DFT results

With GGA-PBE, we obtain for the (100) surface of WMnAs (P4/nmm) (9.4 Å film) (remark: doubtful) a workfunction of 4.7 eV. With GGA-PBEsol, we obtain for the (110) surface plane of Cd<sub>2</sub>Zr (I4/mmm, #139) (6.6 Å slab) a workfunction of 4.0 eV. Calculations on the (100) surface of BaSrBi (Imm2) (10.3 Å film) with GGA-PBEsol yield a workfunction of 2.4 eV. Calculations on the (010) surface plane of Cu<sub>2</sub>GeSe<sub>3</sub> (Cc, #9) (5.9 Å slab) with GGA-PBEsol yield a workfunction of 5.3 eV. With DFT-LDA, we obtain for the (11-20) surface of CoFe (P-6m2) (6.1 Å film) (remark: doubtful) a workfunction of 4.3 eV. Calculations on the (10-10) surface plane of hcp Pd (9.4 Å slab) with GGA-PBEsol yield a workfunction of 5.3 eV. As measured, Pd (Fm-3m) has a work function of 5 eV (photoelectric). Calculations on the (110) surface of rock-salt TiN (Fm-3m) (10.5 Å film) with GGA-PBE yield a workfunction of 3.1 eV. In the lab, TiN (Fm-3m) shows a work function of 3.75 eV. With RPBE, we obtain for the (110) surface plane of Ru<sub>2</sub>TaTi (P4/mmm, #123) (8.7 Å slab) a workfunction of 4.4 eV. With r²SCAN, we obtain for the (110) surface plane of C49 Si<sub>2</sub>Zr (7.1 Å slab) a workfunction of 3.0 eV. In experiments on Si2Zr (Cmcm), the work function is 3.9 eV. With GGA-PBEsol, we obtain for an isolated sheet of NbScSe<sub>6</sub> (remark: doubtful) a workfunction of 5.4 eV. With HSEsol, we obtain for a slab model of the (100) surface of OsSb<sub>2</sub> (~9 Å thick, outermost Sb replaced by Bi) (remark: doubtful: this k-mesh is coarse for a metal) a workfunction of 4.5 eV. With DFT-LDA, we obtain for an isolated sheet of MoS<sub>4</sub>Sn (Cm, #8) (1-layer slab) a workfunction of 6.1 eV. With r²SCAN, we obtain for the (11-20) surface plane of CoNiRu (P3m1, #156) (5.1 Å slab) (remark: doubtful) a workfunction of 4.4 eV. With GGA-PBEsol, we obtain for the (11-20) surface of BiP (R3m) (8.1 Å film) a workfunction of 4.0 eV. Calculations on the (0001) surface of α-Ti (P63/mmc) (6.9 Å film) with DFT-LDA yield a workfunction of 4.7 eV. In the lab, it shows a work function of 4.45 eV (hcp, (0001) face). With PW91, we obtain for the (001) surface plane of rocksalt CdSe (14.3 Å slab) a workfunction of 5.2 eV.